Ga2Se5 (C2/m), Br interstitial by the study of a defect (r2SCAN+rVV10, against HSE06's band edges) → defect formation energy (DFE) with EF at the center of the band gap, under defect-favoring growth conditions 2.43 eV, energy to form the interstitial from its elemental reservoir at a mid-gap Fermi level 1.35 eV
Hf36F (P-3m1), spin-restricted by r2SCAN → density 13.18 g/cm3, cohesive energy per atom 6.32 eV atom⁻¹, N(EF) 0.612 per eV per atom
BTe (P6_3/mmc) by r2SCAN+rVV10 → modulus of rigidity 33 GPa, elastic modulus (E) 79 GPa
AgBiBr4 (P2/m) by r2SCAN+rVV10 → bulk modulus B0 18 GPa
pre-perovskite lead(II) titanate by HSE06 → calculated energy band gap 3.61 eV
tetragonal palladium monosulfide by RPBE (remark: +3.20 eV and +2.84 eV on other faces) → E_ads(C) from RPBE 3.12 eV
HgZn7Hf8F48 (R-3) by PBE0 → magnetic moment 0.00 μB/atom
Zr3Cu4Ge6 (I4/mmm), Be interstitial by r2SCAN → Be–host binding energy for a single guest atom -0.36 eV, volume change on inserting one Be atom 6.6 Å3, total magnetic moment of the cell with one extra Be atom relative to the pristine cell 0.00 Bohr magnetons
Ti3Re2Al (P4/mmm) by r2SCAN → magnetic moment 0.00 μB/atom
Y3InN (Pm-3m), (100) surface plane by r2SCAN → surface energy γ 1.17 J/m²
hexagonal perovskite Ba5Nb4O15, (0001) surface plane by r2SCAN → adsorption energy of atomic hydrogen on a surface anion 0.44 eV
Y2Ag5Al5 (Pmmm) by r2SCAN → bulk modulus B0 99 GPa